Formula & Symmetry & System & Method & Result \\
\hline
GaAl₃N₂As₂ & P3m1 & point defect P_As (next to 4 Al), 1 of 8 replaced & PBEsol & density of states within about 0.4 eV of the Fermi level 0.125 states/eV per atom \\
W₂B₃ & Imm2 & (100)-oriented surface, 4.5 Å thick film & PBEsol & work function 5.01 eV \\